HfC [Fm-3m, No. 225], manganese-for-carbon substitution, rich limits from the elemental reference phases or the onset of spontaneous vacancy formation, neglecting secondary compound phases | RPBE on r2SCAN geometries (remark: not checked against measurements) | solution energy (Hf-rich, Mn from bulk Mn): 5.11 eV | solution energy (C-rich, Mn from bulk Mn): 6.23 eV
Ta2N [P-31m, No. 162], W_i migration | PBEsol on r2SCAN geometries (remark: not checked against measurements) | migration barrier (within the (001) plane): 2.01 eV | migration barrier (in all three dimensions): 2.28 eV
wurtzite GaN [P63mc], Mg on Ga's site next to Si on Ga's site, charge 0, C1 symmetry, local vibrational mode: the 9th highest of 9, in a phonon gap | DFT (r2SCAN) | share of the mode's kinetic energy (on the defect's Si): 0.42 | share of the mode's kinetic energy (on an N 1.79 Å from the defect's Si, the higher in share of 2 such): 0.13 | share of the mode's kinetic energy (on an N 1.79 Å from the defect's Si, the lower in share of 2 such): 0.06 | share of the mode's kinetic energy (on an N 1.78 Å from the defect's Si): 0.06 | share of the mode's kinetic energy (on an N 1.74 Å from the defect's Si): 0.03 | angle of the motion from the c axis (for the defect's Si): 10 degrees
wurtzite AlN [P63mc], O on N's site next to Si on Al's site, charge +1, spin 1/2, about Cs symmetry, nucleus: Al with 4 N at 1.87 to 1.90 Å, 6.38 Å from the atom with the most spin, mean of 2 alike | r2SCAN on HSE06 geometries (remark: this charge is never the stable one) | quadrupole coupling eQVzz/h of ²⁷Al: 2.06 MHz | net spin on the atom (in its Voronoi cell): 0.002 electrons
uncovered Al(111) substrate, one impact of a neutral 25 eV Ar atom, incidence: normal, aim offset: 0.1 Å from the highest Al, impact parameters: 0.10 Å (Al, top) and 1.54 Å (Al, 2.5 Å below top), slab: 0 K, depth origin: highest host atom (negative = above) | r2SCAN molecular dynamics (remark: one trajectory, not a mean) | kinetic energy of the slab (at 68.5 fs): 11.61 eV | kinetic energy of the slab (at 111.9 fs): 6.65 eV | kinetic energy of the slab (at 154.7 fs): 6.96 eV | kinetic energy of the slab (at 197.6 fs): 5.61 eV | kinetic energy of the slab (at 256 fs): 5.34 eV | kinetic energy of the slab (at 283.3 fs): 3.87 eV
x = 1.75 composition of a-SiOₓ modeled by Si40O70, reaction Si-Si + HCl → Si-Cl + H-Si of one molecule with one Si-Si bond, one typical bond, r = 2.29 Å, attacked Si with CN_O = 3 and CN_Si = 1, leaving Si with CN_O = 3 and CN_Si = 1, leaving-atom angles to the bond 108°/109°/111° | r2SCAN+rVV10 (remark: this method missed its lab check on reaction energies; the glass is a bond-switching model) | reaction energy (from the free gas and the empty glass, negative if favourable): 0.44 eV
amorphous InGaZnO4 of low density (4.75 g/cm³), O vacancy holding one H (charge 0; as H on metal; the missing O was bonded to 2 In and 1 Zn; nearest metals In at 2.1 Å, Zn at 2.2 Å, In at 2.4 Å, Ga at 3.1 Å and Ga at 3.8 Å) | LAK on r2SCAN geometries (remark: not checked against measurements; a learned potential made the glass; it may ionize in a larger cell; this form is never the stable one in HSE06) | standard deviation of the whole ESR pattern from In, Ga and H hyperfine splittings: 712.2 mT | standard deviation of the whole ESR pattern from In, Ga and H hyperfine splittings (without the nucleus that adds most): 36.5 mT | participation ratio of the spin (as a share of a cell of about 170 atoms): 0.025
•Si≡Si3 defect near the HfSiO4/Si(001) interface, 0.6 Å into the Si from interface 1, the upper (001) face of Si against HfSiO4, total charge 0, reaction: among the atoms of Si• + HCl, a step that breaks Cl-H and forms Si-H | HISS (remark: one path at one site in one model; not checked against measurements) | energy of the initial state relative to the neutral dangling bond alone and HCl in the gas: 0.66 eV
gas-phase ligand-exchange reaction MoOF4 + BCl3 → MoOClF3 + BCl2F | ωB97M-V//ωB97X-D3(BJ) (remark: not checked against measurements) | transition-state enthalpy at 298 K (relative to the separated reactants, singlet path, step 1 of 2): 0.2 kJ/mol
non-crystalline In–Ga–Zn oxide with [In]:[Ga]:[Zn] = 10:1:1, H atom (of a hydroxyl; nearest O at 0.986 and 1.72 Å; its O has In at 2.17 Å (which has 6 O), In at 2.27 Å (5 O), Zn at 2.34 Å (5 O)) at interstitial H (charge -1; as a hydroxyl; nearest metals Ga at 2.4 Å, In at 2.6 Å, In at 2.7 Å, In at 2.7 Å and In at 3.2 Å) | LAK on r2SCAN geometries (remark: such values missed their lab check, which had only other elements; a learned potential made the glass; metals trap two of the electrons, and in HSE06 such forms are almost never as stable as charge +1; includes a lasting rearrangement of the glass) | quadrupole coupling C_Q of ²H: 0.220 MHz | field-gradient asymmetry η: 0.02
HfZrO4 [Pc, No. 7], aluminum-for-zirconium substitution adjacent to a carbon-for-oxygen substitution, polar orthorhombic phase, Hf and Zr in alternate (001) planes, charge 0, spin 1/2, on the O site with 1 Hf and 2 Zr at a mean 2.11 Å, about C1 symmetry, nucleus: Zr with 7 O at 2.11 to 2.29 Å, 3.09 Å from the atom with the most spin | DD-PBE0 on HSE06 geometries (remark: the isotropic part is numerically unsure by about 3 MHz; the isotropic part lacks core polarization) | isotropic ⁹¹Zr hyperfine coupling a: -11.9 MHz
reaction Rh(CH2CHCH2)(CO)2* → Rh(CH2CHCH2)(CO)* + CO* on Si-terminated MnP-type RhSi(011) (axes b < a < c) precovered with 7.6 Cl per nm², slab cell with a surface area of 1.58 nm² | harmonic transition-state theory on rev-vdW-DF2 (remark: this method missed its lab check on clean surfaces' barriers; the layer rearranges into a higher form than its reference, and a lower one may exist; may be too fast, as any rise to the separated fragments isn't counted) | log10 of the forward rate constant in s⁻¹ (200 °C): 11.8 | log10 of the forward rate constant in s⁻¹ (300 °C): 12.2 | log10 of the forward rate constant in s⁻¹ (400 °C): 12.5 | log10 of the reaction probability per collision from the gas (300 °C, if the layer doesn't block it): 0.0
the gas-phase dissociation P(NH2)(OtBu)2 → P(OtBu)2 + NH2 | r2SCAN-D4//ωB97X-D3(BJ) (remark: not checked against measurements) | bond dissociation energy at 0 K: 3.34 eV
gaseous Sn(OH)(acac), name: (acetylacetonato)(hydroxo)tin | binary-encounter-Bethe (BEB) theory on Hartree-Fock orbitals with an ωB97M-V threshold (remark: this method missed its lab check) | peak total electron-impact ionization cross section: 18.6 Å²
clean monoclinic HfO2(-111) surface, W atom (in Cl5W; bonded to 5 Cl, and to O of the surface) of reacted WCl6 (split into Cl5W (on Hf and O) and Cl (on Hf)), coverage = 0.76/nm2 | r2SCAN ΔSCF on r2SCAN+rVV10 geometries (remark: not checked against measurements; other products may be lower; less sure, as electrons probably drifted into a level that the hole pulls down; less sure for a transition metal in a compound) | core-level W 4f7/2 binding-energy shift (relative to W bonded to 6 Cl in gaseous WCl6): -2.10 eV | final-state (screening) part of the W 4f7/2 shift (relative to W bonded to 6 Cl in gaseous WCl6): -1.28 eV
decomposition of SiHCl3* into SiHCl2* and Cl* over Si-terminated C54 TiSi2(111) with N(CH3)2 preadsorbed at 3.7 × 10¹⁴ cm⁻², slab cell with a surface area of 1.36 nm² | RPBE//rev-vdW-DF2 (remark: the layer rearranges into a higher form than its reference, and a lower one may exist; the barrier may be too high, as the path starts above the reactants' lowest state; the surface itself rearranges; only an estimate, as no saddle converged) | reverse activation barrier from the separately adsorbed products: 1.81 eV
clean InP(110) surface, C atom (bonded to H and 2 O) of intact adsorbed HCOOH, coverage = 0.68/nm2 | PBEsol ΔSCF on r2SCAN+rVV10 geometries (remark: not checked against measurements; less sure, as electrons probably drifted into a level that the hole pulls down) | core-level C 1s binding-energy shift (relative to C bonded to H and 2 O in gaseous HCOOH): -2.35 eV
uncovered (111) face of CoSi2 with a terminal silicon–cobalt–silicon trilayer, surface Co atom (bonded to 7 Si, and to Hf of the adsorbate; 0.6 Å below the adsorbate-free surface's top heavy atom; one of 3 alike) beside intact adsorbed HfCp(NMe2)3, coverage = 0.91/nm2 | PBEsol ΔSCF on r2SCAN+rVV10 geometries (remark: its lab check passed, but had no case like this; partly dissociated, with a bond stretched by over 18%) | core-level Co 2p3/2 binding-energy shift (relative to the substrate's own line): -0.14 eV
Ga-Zn-O in the amorphous phase (Ga:Zn at. ratio 1:2), 24 Ga atoms, defect-free quenched configuration #7 | DFT (r2SCAN) (remark: not checked against measurements; a learned potential made the glass) | mean initial-state Ga 1s binding-energy shift (of the 23 bonded to 4 O, relative to the mean of all): 0.01 eV
In2SeTe2 monolayer, α-In2Se3 structure, tellurium-indium-selenium-indium-tellurium from the bottom, in a form with sixfold metals and the middle anion off-centre, on the polar form's lattice | DFT (LDA) (remark: not checked against measurements; the gap closes away from the polar form, so it's sensitive to the k-mesh) | energy relative to the polar form: 99.80 meV per 5-atom cell
interstitial H in amorphous In-Si-Zn-O with an In:Si:Zn atomic ratio of 3:1:2, charge +1, hydroxyl O bonded to Zn at 2.11 Å and In at 2.22 and 2.56 Å, next O at 2.26 Å from H | DFT (r2SCAN) (remark: a learned potential made the glass; this method's wavenumbers just missed their lab check) | harmonic O-H stretch wavenumber: 3669 cm-1 | O-H bond length: 0.971 Å | Bader charge of H: 0.56 e
Ga-Zn-O in the amorphous phase (Ga:Zn at. ratio 5:1), Ga atom (bonded to 4 O at 1.81 to 1.88 Å) (the 2nd highest in coupling of 3 such), defect-free quenched configuration #5 | HSE06 on r2SCAN geometries (remark: such values missed their lab check; a learned potential made the glass) | quadrupole coupling C_Q of ⁷¹Ga: 17.4 MHz
Nb [Im-3m, No. 229], substitutional tungsten impurity | RPBE (remark: the same calculation in PBEsol missed its lab check) | isotropic principal value of the elastic dipole (positive if it expands the crystal): -2.6 eV
SiO2(101) (α-cristobalite, 4.9 single silanols/nm²), reaction O-W(NtBu)2(NMe2)* + H2O → O-W(NtBu)(NHtBu)(NMe2)(OH)* (addition across a double bond; following O-H* + W(NtBu)2(NMe2)2 → O-W(NtBu)2(NMe2)* + HNMe2; the grafted W is bonded to one O of the surface), A_cell = 1.63 nm² | RPBE//r2SCAN+rVV10 (remark: not checked against measurements) | adsorption energy before reaction (negative if bound): -0.31 eV | reaction energy (from the separated reactants to the product): -0.18 eV | reaction energy (from the separated reactants to the product, at the best site found): -0.10 eV
excess Cu atom in non-crystalline HfO2, charge state q = +1, arithmetic mean over cells | DFT (r2SCAN) (remark: not checked against measurements; a learned potential made the glass; a lower path may be missing) | barrier to migrate 10 Å from its lowest site: 2.11 eV
protonolysis reaction VOCl3(g) + N2H4(g) → VO(NH2NH)Cl2(g) + HCl(g) | CCSD(T)//ωB97X-D3(BJ) (remark: the same calculation in ωB97M-V missed its lab check on transition metals' reaction enthalpies) | reaction enthalpy at 298 K: -24.7 kJ/mol
HfSiO4 [I41/amd], Sn on Hf's site, net spin 1 μB at charge +1 and 0 μB at charge 0 | DD-r2SCAN | transition level above valence band (+1/0): 0.76 eV | transition level below conduction band (+1/0): 7.83 eV
non-crystalline In–Ga–Zn oxide with [In]:[Ga]:[Zn] = 2:1:3, nearest metal to an H on metal at an O vacancy holding one H (charge -1; with two electrons trapped on metals) | r2SCAN ΔSCF (remark: not checked against measurements; a learned potential made the glass; most sites may ionize in a larger cell; some sites aren't minima in HSE06; some sites include a lasting rearrangement of the glass; most sites are probably less stable than at charge +1) | scatter (1σ) of the core-level Ga 2p binding-energy shift (over 4 sites where that is Ga): 0.20 eV | scatter (1σ) of the core-level In 3d binding-energy shift (over 8 sites where that is In): 0.39 eV | scatter (1σ) of the core-level Zn 2p binding-energy shift (over 11 sites where that is Zn): 0.25 eV
interstitial H near the pseudomorphic Al0.5Ga0.5N/GaN(0001) interface, Ga-polar (0001) GaN/Al0.5Ga0.5N interface #1, site 2.7 Å into GaN, 1-fold coordinated to N at q = +1, 3-fold to Ga at q = -1 | TASK (remark: one site in one model; a metastable level in HSE06; the same calculation in HSE06 missed its lab check) | transition level above valence band of GaN (0/-1): 1.48 eV
baddeleyite (ZrO2), lanthanum-for-zirconium substitution adjacent to a nitrogen-for-oxygen substitution, charge +3, spin 1/2, on the O site with 3 Zr at a mean 2.09 Å, about C1 symmetry, nucleus: O with 1 N at 1.34 Å, 2 Zr at 2.19 to 2.44 Å and 1 La at 2.40 Å, 1.34 Å from the atom with the most spin | hybrid DFT (HSE06) | principal ¹⁷O hyperfine value (smallest in size): 10.8 MHz | principal ¹⁷O hyperfine value (middle in size): 13.3 MHz | principal ¹⁷O hyperfine value (largest in size): -72.8 MHz | core-polarization part of the isotropic ¹⁷O hyperfine coupling: 21.3 MHz
thermal ALD of HfSi on Si-terminated HfSi(210) (axes b < c < a) from HfCp2Cl2, then SiH3CH3, doses: 10 Pa for 2 s then 100 Pa for 10 s, with 5 s purges | a mean-field microkinetic model on RPBE//rev-vdW-DF2 (worse than guessing on published processes) (remark: this model missed its lab check; the model has no sink for the precursor's carbon, so any that stays limits growth; no growth of HfSi; that may be false, as this functional puts deposition too far uphill) | net Hf growth per cycle (200 °C): 0.00 atoms/nm² | net Si growth per cycle (200 °C): 0.00 atoms/nm²
the reaction CH3CH2I* → CH2CH2I* + H* on Mo(110) precovered with 4.5 N(CH3)2 per nm², 1.12 nm² cell | harmonic transition-state theory on RPBE//rev-vdW-DF2 (remark: the program warned about an electronic state; the layer rearranges into a higher form than its reference, and a lower one may exist; a lower path, on which other bonds change too, may exist; may be too fast, as any rise to the separated fragments isn't counted; a reactant or product has no intact minimum; the reactant is unbound in this method, so this means little) | log10 of the forward rate constant in s⁻¹ (200 °C): 1.3 | log10 of the forward rate constant in s⁻¹ (300 °C): 3.2 | log10 of the forward rate constant in s⁻¹ (400 °C): 4.6